Q: What does r²SCAN with HSE06 band edges give for Bi on Te's site in α-TeO2 [P41212] (with the pure elements as reservoirs) (remark: not checked against measurements)?
A: The midgap formation energy is -0.75 eV and the defect charge state q (EF at midgap) is -1 e.

Q: What does DD-RSH-CAM give for interstitial Fe in Dy2O3 [Ia-3]?
A: The distance between Fe and its nearest neighbor O in the +4 charge state is 1.98 angstrom, the distance between Fe and its nearest neighbor O in the +3 charge state is 1.84 angstrom, the distance between Fe and its nearest neighbor O in the +2 charge state is 2.07 angstrom, the distance between Fe and its nearest neighbor O in the +1 charge state is 2.26 angstrom, the distance between Fe and its nearest neighbor O in the 0 charge state is 2.26 angstrom and the distance between Fe and its nearest neighbor O in the -1 charge state is 2.04 angstrom.

Task: estimate the DD-RSH-CAM result for Ca_Ga in gallium aluminum nitride (GaAl7N8) [Cm] (ordered alloy).
Answer: distance between Ca and its nearest neighbor N in the -1 charge state 2.18 angstrom and off-center displacement of Ca (charge state -1) 0.04 angstrom

Task: estimate the transition-state theory with Eckart tunneling on PW6B95-D3(BJ)//ωB97X-D3(BJ) result for the gas-phase protolysis VCl4 + CH3CH(CH3)OH → V(CH3CH(CH3)O)Cl3 + HCl (remark: the same calculation in ωB97M-V missed its lab check on rates).
Answer: log10 rate constant (cm3 molecule-1 s-1, 100 °C, high-P limit) -16.1, log10 rate constant (cm3 molecule-1 s-1, 200 °C, high-P limit) -15.8, log10 rate constant (cm3 molecule-1 s-1, 300 °C, high-P limit) -15.6 and log10 rate constant (cm3 molecule-1 s-1, 400 °C, high-P limit) -15.5

Task: estimate the binary-encounter-Bethe (BEB) theory on G0W0 levels//ωB97X-D3(BJ) result for gaseous PI3 (name: phosphorus triiodide) (remark: not checked against measurements).
Answer: Maxwellian EII rate coefficient at kT_e = 2 eV 1.2e-15 m³/s, Maxwellian EII rate coefficient at kT_e = 3 eV 8.5e-15 m³/s, Maxwellian EII rate coefficient at kT_e = 5 eV 4.6e-14 m³/s and Maxwellian EII rate coefficient at kT_e = 10 eV 1.9e-13 m³/s

Task: estimate the r²SCAN on HSE06 geometries result for a Sc_Ti-Na_Sr pair in tetragonal TiSrO3 [I4/mcm] (charge -1, spin 1/2, about C1 symmetry, nucleus: Na with 9 O at 2.52 to 2.89 Å, part of the defect, 2.74 Å from the atom with the most spin) (remark: this charge is never the stable one; some of the distortion may be the host's own; the isotropic part lacks core polarization).
Answer: isotropic hyperfine constant A_iso of ²³Na -3.89 MHz and axial component (A∥ − A_iso)/2 of the sodium-23 hyperfine tensor 0.55 MHz

Q: What does B3LYP-D4/C-PCM with no outer waters give for the uncharged aqueous species [Zr(C6H5O)(OH)3(H2O)2] (distorted octahedral, singlet, ligand bound by 1 phenolic O; ligand, in any protonation state: phenolate)?
A: The largest harmonic wavenumber is 3847 cm-1.

Q: What does HISS + transition-state theory with r²SCAN prefactors give for O vacancy in amorphous In–Ga–O with a cation ratio In:Ga of 3:1 (S2 (180-atom structural model)) (remark: a learned potential made the glass; not checked against measurements)?
A: The base-10 logarithm of the diffusivity prefactor D0 in cm²/s in the +2 charge state, 100–400 °C is -0.2.

Task: estimate the harmonic transition-state theory on RPBE//rev-vdW-DF2 result for Al–acac bond scission in Al(acac)(CH3)* yielding Al(CH3)* + acac* on Al-terminated NiAl(100) (acac: acetylacetonate).
Answer: log10(kf/s⁻¹) at 200 °C 6.2, log10(kf/s⁻¹) at 300 °C 7.6, log10(kf/s⁻¹) at 400 °C 8.5 and lg(k_rev/s⁻¹) at 300 °C, site-normalised, unit coverages 5.4

Task: estimate the harmonic transition-state theory on RPBE//rev-vdW-DF2 result for the reaction Rh(acac)(cod)* → Rh(cyclo[CCH2CH2CHCHCH2CH2CH])(acac)* + H* on Rh(211) precovered with 5.6 Al per nm² (1.78 nm² cell, acac: acetylacetonate, cod: 1,5-cyclooctadiene) (remark: may be too fast, as any rise to the separated fragments isn't counted).
Answer: log₁₀ of the surface reaction probability per collision from the gas phase at 300 °C -5.0

Q: What does B3LYP-D4/C-PCM give for the Si(C6H5)(OH)2-OSiH3 cluster (modelling a low-k film or a silane monolayer) undergoing Si-O bond cleavage by OH⁻ in water (associative pathway, 3 additional explicit waters, etchant concentration 1 mol/L) (remark: this method missed its lab check)?
A: The Gibbs free energy at 25 °C of the upper point relative to the lower point (points taken from the ωB97M-V barrier) is 57.8 kJ/mol.

Q: What does hybrid DFT (HSE06) give for a Ta_Hf-Sr_Hf pair in m-HfO2 (charge 0, spin 1/2, about C1 symmetry, nucleus: Sr with 7 O at 2.32 to 2.47 Å, part of the defect, 2.37 Å from the atom with the most spin)?
A: The Voronoi spin population of the atom is 0.017 electrons, the l = 0 projected spin population in the atom's PAW sphere is 0.007 electrons, the p-orbital spin population in the atom's PAW sphere is 0.010 electrons, the d-orbital spin population in the atom's PAW sphere is 0.009 electrons and the f-electron spin density integrated over the atomic PAW sphere is 0.002 electrons.

Task: estimate the PBEsol on HSE06 geometries result for Au_Hf in hafnium zirconium oxide (HfZrO4) [Pc] (polar orthorhombic phase, Hf and Zr in alternate (001) planes, charge 0, spin 1/2, about C1 symmetry, nucleus: Zr with 7 O at 2.02 to 2.26 Å, 2.13 Å from the atom with the most spin) (remark: not checked against measurements).
Answer: CQ(⁹¹Zr) -31.7 MHz

Q: What does DFT (r2SCAN) give for nitrogen substituting for oxygen near the interface of amorphous SiO2 on amorphous InGaZnO4 (3.0 Å into the amorphous InGaZnO4 from interface 1, at a site bonded to 1 Ga + 1 In + 2 Zn, Fermi level at the VBM of amorphous InGaZnO4, against N2 molecules and O2 molecules) (remark: one site in one model; not checked against measurements)?
A: The defect formation energy in charge state -1 is 5.79 eV.

Q: What does DFT (r2SCAN) give for an In atom (bonded to 5 O; 3.62 Å from the defect) at an O vacancy with one H 2.3 Å away (charge -1; as H on metal; the missing O was bonded to 1 In and 2 Zn; the metals nearest to the vacant site are Zn at 1.5 Å, Zn at 1.6 Å, In at 1.8 Å, In at 3.0 Å and In at 3.7 Å) in In-Zn-O in the amorphous phase (In:Zn at. ratio 5:1) (remark: such values missed their lab check, which had only other elements; a learned potential made the glass; it may ionize in a larger cell; metals trap two of the electrons, and in HSE06 such forms are almost never as stable as charge +1)?
A: The C_Q (e²qQ/h) of ¹¹⁵In is 113 MHz and the asymmetry ηQ of the quadrupole coupling tensor is 0.47.

Q: What does DFT (PBEsol) give for randomly placed Ag atoms on Al sites in CuAl2 [I4/mcm] (2.9 per 100 lattice sites, or 4% of the Al sites)?
A: The typical Ag–Ag nearest-neighbor distance is 4.91 angstrom, the typical interatomic distance from silver to the closest copper atom is 2.67 angstrom, the typical interatomic distance from silver to the closest aluminum atom is 2.67 angstrom, the typical Cu–Cu nearest-neighbor distance is 2.39 angstrom, the typical interatomic distance from copper to the closest aluminum atom is 2.54 angstrom and the typical Al–Al nearest-neighbor distance is 2.71 angstrom.

Task: estimate the transition-state theory on RPBE//r²SCAN+rVV10 result for the etch step (*O)2SiF2 + HCl(g) → (*O)SiClF2 + *OH (HCl breaking the Si-O back bond; once the site has reacted with 1 HF) on α-SiO2 (cristobalite) (101) functionalized with 4.9 NH2 groups per nm² (1.63 nm² slab model) (remark: r2SCAN+rVV10 missed its lab check on barriers; the surface is metastable, as it has a lower form; this method's largest rise lies between other states).
Answer: log10 reaction rate (s⁻¹ per free site, from gas, 1 Torr, 25 °C) -22.2, log10 reaction rate (s⁻¹ per free site, from gas, 1 Torr, 250 °C) -11.8 and log10 reaction rate (s⁻¹ per free site, from gas, 1 Torr, 600 °C) -6.2

Q: What does DFT (r2SCAN) give for B-segregated Ir(111)/wz-AlN(000-1) coincidence interface, N-terminated (site of lowest segregation energy, one solute atom per 0.77 nm², near-coincidence match of 4:3 surface cells, in-plane rotation 30°, misfit accommodated by straining AlN 1% and 1%) (remark: an idealized interface, with no sites tried inside the AlN)?
A: The shortest B-Ir distance from the solute is 2.04 angstrom, the Bader charge of the boron solute is 0.56 e and the boron solute atomic volume from Voronoi analysis is 12.3 Å^3.

Q: What does DFT (r2SCAN) give for an interfacial Si dangling bond (O₂Si back-bonds) at the Si(001)/SiO2 interface, structural model 2 (0.9 Å into the amorphous SiO2 from interface 1, total charge 0, reaction: Si-H → bare Si + H in a nearby bond) (remark: one path at one site in one model; the climb out of an intermediate well exceeds this barrier; more than one step, with one saddle converged; the same calculation in HSE06 missed its lab check)?
A: The back-reaction barrier, Eb,rev is 0.41 eV.

Task: estimate the r²SCAN on HSE06 geometries result for a H_i-Be_Ga pair in beta-Ga2O3 [C2/m] (charge +1, spin 1/2, on the Ga site with 4 O at a mean 1.84 Å, about C1 symmetry, nucleus: O with 3 Ga at 1.87 to 1.99 Å, 2.41 Å from the atom with the most spin) (remark: in a test radical the isotropic part was over 25% off the all-electron value).
Answer: isotropic hyperfine interaction with the oxygen-17 nucleus -56.5 MHz and ¹⁷O dipolar hyperfine coupling T (A∥ = a_iso + 2T) -41.7 MHz

Task: estimate the G0W0@ωB97X-D3(BJ)//ωB97X-D3(BJ) result for gaseous CF2Br (name: bromodifluoromethyl radical) (remark: not checked against measurements).
Answer: EB of occupied level 7 (numbered from the HOMO, degenerate levels grouped) 17.0 eV, EB of occupied level 8 (numbered from the HOMO, degenerate levels grouped) 18.2 eV, EB of occupied level 9 (numbered from the HOMO, degenerate levels grouped) 18.9 eV, EB of occupied level 10 (numbered from the HOMO, degenerate levels grouped) 19.1 eV, EB of occupied level 11 (numbered from the HOMO, degenerate levels grouped) 20.2 eV and EB of occupied level 12 (numbered from the HOMO, degenerate levels grouped) 22.8 eV

Task: estimate the HISS result for interstitial H near the pseudomorphic Al0.5Ga0.5N/GaN(0001) interface (depth 2.7 Å in GaN from interface 1 between Ga-face (0001) GaN and Al0.5Ga0.5N, coordinated by 1 N at q = +1, by 3 Ga at q = -1) (remark: one site in one model; shallow levels aren't counted; its depth differs with its charge).
Answer: stable charge state at the VBM of GaN 1 e and stable charge state for the Fermi level at the GaN conduction band minimum -1 e

Q: What does HSE06 on r²SCAN geometries give for a Ga atom (bonded to 5 O; 2.34 Å from the defect) at interstitial H (charge +1; as a hydroxyl; nearest metals Ga at 2.3 Å, Zn at 2.4 Å, Zn at 2.5 Å, Zn at 2.5 Å and Ga at 2.9 Å) in amorphous InGaZnO4 of low density (5.53 g/cm³) (remark: such values missed their lab check; a learned potential made the glass)?
A: The NQCC C_Q for Ga-71 is 15.3 MHz.

Task: estimate the r²SCAN+rVV10 result for rs-ZnO with 4.17% Ga and 2.08% charge-compensating vacancies on the cation sites (no applied stress, one SQS realization with cell contents Zn45Ga2O48).
Answer: a 4.249 angstrom

Task: estimate the rev-vdW-DF2 result for Nb-doped stepped Ir(211) (one dopant atom on the Ir site 2.2 Å below the surface).
Answer: perpendicular height of niobium measured from the outermost atoms of the clean surface -2.16 angstrom, Nb offset from the lattice site 0.09 angstrom, nearest-neighbor Nb–Ir distance 2.59 angstrom, q_Bader(Nb) 1.52 e and maximum host-atom displacement 0.05 angstrom

Task: estimate the DD-PBE0 on HSE06 geometries result for Mn on Al's site in wurtzite AlN [P63mc] (charge +1, spin 3/2, about Cs symmetry, nucleus: N with 1 Mn at 1.87 Å and 3 Al at 1.93 to 1.95 Å, 1.87 Å from the atom with the most spin, mean of 2 alike).
Answer: ¹⁴N isotropic hyperfine coupling constant -3.21 MHz, axial part b of the ¹⁴N hyperfine interaction (A∥ = a_iso + 2b) -2.48 MHz, ¹⁴N quadrupole coupling constant e²qQ/h 2.20 MHz and Voronoi spin population of the atom -0.077 electrons

Task: estimate the LAK on r²SCAN geometries result for a Zn atom (bonded to 4 O; 2.85 Å from the defect) at an O vacancy holding one H (charge +1; as H on metal; the missing O was bonded to 1 Ga and 3 Zn; nearest metals Zn at 1.9 Å, Ga at 2.0 Å, Zn at 2.0 Å, Zn at 2.4 Å and Zn at 3.1 Å) in amorphous Ga-Zn oxide (Ga:Zn = 1:5) (remark: such values missed their lab check; a learned potential made the glass).
Answer: QCC C_Q for Zn-67 -28.1 MHz

Q: What does r²SCAN with half a core hole give for an O atom (of a hydroxyl; neighbours In at 2.14 Å (which has 5 O), In at 2.20 Å (6 O); H at 0.977 Å; 0.98 Å from the defect) at interstitial H (charge +1; as a hydroxyl; nearest metals In at 2.6 Å, Ga at 2.7 Å, In at 2.7 Å, In at 3.3 Å and In at 3.4 Å) in amorphous In-Ga-Zn oxide (In:Ga:Zn = 10:1:1) (1 eV broadening, energy scale calibrated to ZnO's measured peak) (remark: not checked against measurements; a learned potential made the glass; includes a lasting rearrangement of the glass)?
A: The O K-edge absorption cross section at the 1st of 3 peaks is 0.87 Mb, the peak absorption cross section at the oxygen K edge (2nd peak out of 3) is 1.38 Mb and the absolute height of the 3rd of 3 oxygen K-edge absorption peaks is 0.42 Mb.

Q: What does rev-vdW-DF2//r²SCAN+rVV10 give for the reaction GaCl3(g) → GaCl2* + Cl* (dissociative adsorption; GaCl2 goes to the P atom and Cl to the In atom) at two bonded surface atoms (bare In and bare P) on clean InP(111)A-2×2 (1.80 nm² cell) (remark: r2SCAN+rVV10 missed its lab check on barriers; other bonds change too)?
A: The reverse barrier height Eb,rev is 0.69 eV.

Q: What does ωB97M-V//ωB97X-D3(BJ) give for the gas-phase dissociation FeCpEt(CO)2⁺ → FeCpEt(CO)⁺ + CO (remark: not checked against measurements)?
A: The fragmentation energy at 0 K is 0.65 eV.

Q: What does B3LYP-D4/C-PCM give for the second transition state in the aqueous oxidation of the Si-Si bond of SiHF-Si on an edge of a ten-atom cage cut from silicon and capped with H, as on a (100) face (a cluster model of silicon) by H2O2 with HF (3 further explicit waters, etchant at 1 mol/L, its parts already together, multistep oxidation; at this point: Si-O forms, Si-Si breaks, O-O breaks and H transfer)?
A: The Si(central)–Si(leaving) bond length is 2.480 angstrom and the modulus of the imaginary frequency ωi is 274 cm-1.

Q: What does B3LYP-D4/C-PCM give for Ge–O bond cleavage by aqueous F⁻ in Ge(OH)F2-OSiH3 (a cluster model of SiGe oxide) (associative pathway, 3 additional explicit waters, etchant concentration 1 mol/L) (remark: this method missed its lab check)?
A: The Gibbs free energy at 25 °C of the upper point relative to the lower point (points taken from the ωB97M-V barrier) is 42.6 kJ/mol.